Calculated properties

[hybrid DFT (HSE06)] NdPa₂O₆ (space group No. 164): calculated density = 9.46 g cm⁻³, formation energy with respect to competing phases = 15 meV/atom
[DFT (r2SCAN)] Ti₂TaMo₂ (space group No. 139): volume = 16.6 Å³ per atom
[DFT (r2SCAN)] CaCu5-type SrPt₅: bulk modulus B = 176 GPa
[DFT (PBEsol)] Zr6FeAl2 (space group P-62m): formation energy from the elements = -0.32 eV atom⁻¹